DFT results

An In atom (neighbours O at 2.04, 2.11, 2.16 and 2.51 Å; nearest metal Zn at 3.05 Å; 1.94 Å from the defect) with the most spin in its sphere at an O vacancy holding one H (charge 0; as H on metal; the missing O was bonded to 2 In and 1 Zn; nearest metals In at 1.8 Å, In at 1.9 Å, Zn at 2.2 Å, Zn at 2.5 Å and In at 3.5 Å) in InGaZnO4 in a low-density amorphous state at 5.24 g/cm³ was studied in r²SCAN (remark: not checked against measurements; a learned potential made the glass; this method's Ga and In couplings were 30 to 70% too small in two measured radicals; the isotropic part lacks core polarization; this form is never the stable one in HSE06), where its ¹¹⁵In isotropic hyperfine coupling constant equals 2695 MHz, its ¹¹⁵In A-tensor principal value (smallest by absolute value) equals 2620 MHz, its intermediate-magnitude principal value of the ¹¹⁵In hyperfine tensor equals 2624 MHz and its strongest principal hyperfine coupling to the indium-115 nucleus equals 2840 MHz.